Ge (Fd-3m) with Ga on 1.85% of the Ge sites (8.1×10²⁰ cm⁻³), periodic array of neutral dopants, at the undoped r2SCAN lattice, no spin-orbit coupling, conduction band edge taken at L by TASK on r2SCAN geometries (remark: not checked against measurements) => εv − εF 0.397 eV, EC − EF 1.140 eV
WS2 (2H polytype, P63/mmc) containing 7.7×10²⁰ As atoms per cm³ on 2.08% of its S lattice sites, non-SOC calculation, bulk layered phase, ordered array of charge-neutral dopants, undoped lattice constants from r2SCAN+rVV10 by TASK on r2SCAN+rVV10 geometries (remark: not checked against measurements) => εv − εF 0.419 eV, EC − EF 1.719 eV
InAs (F-43m) with a substitutional germanium concentration of 1.1×10²¹ cm⁻³ (6.25% of the arsenic sublattice), periodic impurity array (q = 0), undoped r2SCAN+rVV10 latt. params., w/o SOC by r²SCAN (remark: not checked against measurements) => rigid-band Fermi energy measured downward from the valence band edge of the dopant-free host at matched hole density 0.282 eV, density of states at the Fermi energy for a rigid-band model of the pristine host with equal hole density 6.3e+21 per eV per cm³
Si (Fd-3m) with B on 1.85% of the Si sites (9.2×10²⁰ cm⁻³), periodic array of neutral dopants, at the undoped r2SCAN lattice, no spin-orbit coupling by r²SCAN (remark: not checked against measurements) => εv − εF 0.285 eV, EC − EF 1.049 eV
GaN (P63mc) with Zn on 2.08% of the Ga sites (9.2×10²⁰ cm⁻³), periodic array of neutral dopants, at the undoped r2SCAN lattice, no spin-orbit coupling by r²SCAN (remark: not checked against measurements) => EV − EF (undoped host with the same number of holes in jellium) 0.133 eV
Al-doped Si (Fd-3m, 3.9×10²⁰ cm⁻³, 0.781 at.% substitutional Al), periodic neutral impurities, r2SCAN lattice of the undoped host, spin-orbit coupling neglected by r²SCAN (remark: not checked against measurements) => εv − εF 0.158 eV, EC − EF 0.883 eV
SiGe (F-43m) with Tl on 1.56% of the Ge sites (3.7×10²⁰ cm⁻³), ordered alloy, periodic array of neutral dopants, at the undoped r2SCAN lattice, no spin-orbit coupling by TASK on r2SCAN geometries (remark: not checked against measurements) => EV − EF (undoped host with the same number of holes in jellium) 0.213 eV
WSe2 (2H polytype, P63/mmc) containing 5.0×10²⁰ As atoms per cm³ on 1.56% of its Se lattice sites, non-SOC calculation, bulk layered phase, ordered array of charge-neutral dopants, undoped lattice constants from r2SCAN+rVV10 by LAK on r2SCAN+rVV10 geometries (remark: not checked against measurements; the sampled k-points may miss some valleys) => εv − εF 0.236 eV, EC − EF 1.396 eV
SiGe (F-43m) with Ga on 0.926% of the Ge sites (2.2×10²⁰ cm⁻³), ordered alloy, periodic array of neutral dopants, at the undoped r2SCAN lattice, no spin-orbit coupling by r²SCAN (remark: not checked against measurements) => εv − εF 0.133 eV, EC − EF 0.884 eV
GaAs (F-43m) with Mg on 3.7% of the Ga sites (8.1×10²⁰ cm⁻³), periodic array of neutral dopants, at the undoped r2SCAN lattice, no spin-orbit coupling by HSE06 on r2SCAN geometries (remark: not checked against measurements) => rigid-band Fermi energy measured downward from the valence band edge of the dopant-free host at matched hole density 0.255 eV, density of states at the Fermi energy for a rigid-band model of the pristine host with equal hole density 5e+21 per eV per cm³
Si3Ge (P-4m2) doped with gallium to 7.5×10²⁰ cm⁻³ (2.08% of the silicon sites), ordered alloy, periodic array of neutral dopants, site beside 2 Si and 2 Ge, at the undoped r2SCAN lattice, site symmetry mm2, no spin-orbit coupling by HSE06 on r2SCAN geometries (remark: not checked against measurements; another form is close in energy, and other methods may prefer it) => εv − εF 0.278 eV, EC − EF 1.090 eV
P-doped 2H-WSe2 (P63/mmc, 6.25% of Se sites substituted, 2.0×10²¹ cm⁻³), non-SOC calculation, bulk layered phase, ordered array of charge-neutral dopants, undoped lattice constants from r2SCAN+rVV10 by HSE06 on r2SCAN+rVV10 geometries (remark: not checked against measurements; the sampled k-points may miss some valleys) => EV − EF (undoped host with the same number of holes in jellium) 0.478 eV
GaAs (space group F-43m) doped with 8.1×10²⁰ cm⁻³ Zn occupying 3.7% of the Ga sublattice, periodic neutral impurities, r2SCAN lattice of the undoped host, spin-orbit coupling neglected by r²SCAN (remark: not checked against measurements) => EV − EF (undoped host with the same number of holes in jellium) 0.251 eV
4H-SiC (P63mc) with a substitutional B concentration of 1.0×10²¹/cm³ (2.08% of Si lattice sites), charge-neutral periodic doping, hexagonal site bonded to 4 carbon atoms, cell fixed to the undoped r2SCAN lattice, dopant site symmetry 3m, no spin-orbit interaction by TASK on r2SCAN geometries (remark: not checked against measurements; another form is close in energy, and other methods may prefer it) => EV − EF (undoped host with the same number of holes in jellium) 0.167 eV
SiGe (space group F-43m) doped with 7.3×10²⁰ cm⁻³ B occupying 3.12% of the Si sublattice, ordered alloy, periodic dopants in charge state q = 0, undoped lattice parameters from r2SCAN, w/o SOC by r²SCAN (remark: not checked against measurements) => rigid-band Fermi energy measured downward from the valence band edge of the dopant-free host at matched hole density 0.296 eV, density of states at the Fermi energy for a rigid-band model of the pristine host with equal hole density 4e+21 per eV per cm³
2H-MoS2 (P63/mmc) with As on 6.25% of the S sites (2.3×10²¹ cm⁻³), bulk layered crystal, periodic array of neutral dopants, at the undoped r2SCAN+rVV10 lattice, no spin-orbit coupling by TASK on r2SCAN+rVV10 geometries (remark: not checked against measurements) => EV − EF (undoped host with the same number of holes in jellium) 0.735 eV
WSe2 (2H polytype, P63/mmc) containing 6.7×10²⁰ Nb atoms per cm³ on 4.17% of its W lattice sites, non-SOC calculation, bulk layered phase, ordered array of charge-neutral dopants, undoped lattice constants from r2SCAN+rVV10 by TASK on r2SCAN+rVV10 geometries (remark: not checked against measurements) => rigid-band Fermi energy measured downward from the valence band edge of the dopant-free host at matched hole density 0.300 eV, density of states at the Fermi energy for a rigid-band model of the pristine host with equal hole density 5.4e+21 per eV per cm³
4H-SiC (P63mc) with In on 2.08% of the Si sites (1.0×10²¹ cm⁻³), periodic array of neutral dopants, site beside 4 C (hexagonal), at the undoped r2SCAN lattice, site symmetry 3m, no spin-orbit coupling by r²SCAN (remark: not checked against measurements; another form is close in energy, and other methods may prefer it) => εv − εF 0.115 eV, EC − EF 2.683 eV
Si3Ge (P-4m2) with Al on 4.17% of the Si sites (1.5×10²¹ cm⁻³), ordered alloy, periodic array of neutral dopants, site beside 2 Si and 2 Ge, at the undoped r2SCAN lattice, site symmetry mm2, no spin-orbit coupling by TASK on r2SCAN geometries (remark: not checked against measurements; another form is close in energy, and other methods may prefer it) => εv − εF 0.434 eV, EC − EF 1.098 eV
SiGe (space group F-43m) doped with 8.7×10²⁰ cm⁻³ In occupying 3.7% of the Si sublattice, ordered alloy, periodic dopants in charge state q = 0, undoped lattice parameters from r2SCAN, w/o SOC by TASK on r2SCAN geometries (remark: not checked against measurements) => rigid-band Fermi energy measured downward from the valence band edge of the dopant-free host at matched hole density 0.364 eV, density of states at the Fermi energy for a rigid-band model of the pristine host with equal hole density 3.9e+21 per eV per cm³
heavily aluminum-doped 3C-SiC (F-43m) with 1.56% silicon-site substitution (7.6×10²⁰ cm⁻³), periodic neutral impurities, r2SCAN lattice of the undoped host, spin-orbit coupling neglected by LAK on r2SCAN geometries (remark: not checked against measurements) => EV − EF (undoped host with the same number of holes in jellium) 0.099 eV
2H-WS2 (P63/mmc) with Ta on 2% of the W sites (3.7×10²⁰ cm⁻³), bulk layered crystal, periodic array of neutral dopants, at the undoped r2SCAN+rVV10 lattice, no spin-orbit coupling by TASK on r2SCAN+rVV10 geometries (remark: not checked against measurements) => rigid-band Fermi energy measured downward from the valence band edge of the dopant-free host at matched hole density 0.280 eV, density of states at the Fermi energy for a rigid-band model of the pristine host with equal hole density 2e+21 per eV per cm³
InP (space group F-43m) doped with 6.1×10²⁰ cm⁻³ Cd occupying 3.12% of the In sublattice, periodic impurity array (q = 0), undoped r2SCAN+rVV10 latt. params., w/o SOC by HSE06 on r2SCAN geometries (remark: not checked against measurements) => rigid-band Fermi energy measured downward from the valence band edge of the dopant-free host at matched hole density 0.182 eV, density of states at the Fermi energy for a rigid-band model of the pristine host with equal hole density 5.1e+21 per eV per cm³
Si3Ge (P-4m2) doped with boron to 2.5×10²⁰ cm⁻³ (2.08% of the germanium sites), ordered alloy, periodic dopants in charge state q = 0, undoped lattice parameters from r2SCAN, w/o SOC by TASK on r2SCAN geometries (remark: not checked against measurements) => εv − εF 0.162 eV, EC − EF 0.916 eV
Ge (Fd-3m) with In on 1.56% of the Ge sites (6.8×10²⁰ cm⁻³), periodic array of neutral dopants, at the undoped r2SCAN lattice, no spin-orbit coupling, conduction band edge taken at L by LAK on r2SCAN geometries (remark: not checked against measurements) => rigid-band Fermi energy measured downward from the valence band edge of the dopant-free host at matched hole density 0.322 eV, density of states at the Fermi energy for a rigid-band model of the pristine host with equal hole density 3.5e+21 per eV per cm³
InAs (F-43m) with Zn on 6.25% of the In sites (1.1×10²¹ cm⁻³), periodic array of neutral dopants, at the undoped r2SCAN+rVV10 lattice, no spin-orbit coupling by HSE06 on r2SCAN geometries (remark: not checked against measurements) => rigid-band Fermi energy measured downward from the valence band edge of the dopant-free host at matched hole density 0.295 eV, density of states at the Fermi energy for a rigid-band model of the pristine host with equal hole density 6e+21 per eV per cm³
Si3Ge (P-4m2) doped with aluminum to 2.5×10²⁰ cm⁻³ (0.694% of the silicon sites), ordered alloy, periodic array of neutral dopants, site beside 2 Si and 2 Ge, at the undoped r2SCAN lattice, site symmetry mm2, no spin-orbit coupling by r²SCAN (remark: not checked against measurements; another form is close in energy, and other methods may prefer it) => εv − εF 0.153 eV, EC − EF 0.669 eV
P63mc 4H-SiC with 0.781% substitution of Si by B (3.8×10²⁰ cm⁻³), charge-neutral periodic doping, hexagonal site bonded to 4 carbon atoms, cell fixed to the undoped r2SCAN lattice, dopant site symmetry 3m, no spin-orbit interaction by r²SCAN (remark: not checked against measurements; another form is close in energy, and other methods may prefer it) => εv − εF 0.077 eV, EC − EF 2.628 eV
InAs (space group F-43m) doped with 5.6×10²⁰ cm⁻³ Be occupying 3.12% of the In sublattice, periodic impurity array (q = 0), undoped r2SCAN+rVV10 latt. params., w/o SOC by HSE06 on r2SCAN geometries (remark: not checked against measurements) => rigid-band Fermi energy measured downward from the valence band edge of the dopant-free host at matched hole density 0.190 eV, density of states at the Fermi energy for a rigid-band model of the pristine host with equal hole density 4.5e+21 per eV per cm³
SiGe (F-43m) with a substitutional boron concentration of 1.5×10²¹ cm⁻³ (6.25% of the silicon sublattice), ordered alloy, periodic dopants in charge state q = 0, undoped lattice parameters from r2SCAN, w/o SOC by LAK on r2SCAN geometries (remark: not checked against measurements) => rigid-band Fermi energy measured downward from the valence band edge of the dopant-free host at matched hole density 0.442 eV, density of states at the Fermi energy for a rigid-band model of the pristine host with equal hole density 5.6e+21 per eV per cm³
WS2 (2H polytype, P63/mmc) containing 7.7×10²⁰ N atoms per cm³ on 2.08% of its S lattice sites, non-SOC calculation, bulk layered phase, ordered array of charge-neutral dopants, undoped lattice constants from r2SCAN+rVV10 by r2SCAN on r2SCAN+rVV10 geometries (remark: not checked against measurements) => EV − EF (undoped host with the same number of holes in jellium) 0.423 eV
InAs (space group F-43m) doped with 6.6×10²⁰ cm⁻³ Be occupying 3.7% of the In sublattice, periodic impurity array (q = 0), undoped r2SCAN+rVV10 latt. params., w/o SOC by HSE06 on r2SCAN geometries (remark: not checked against measurements) => EV − EF (undoped host with the same number of holes in jellium) 0.218 eV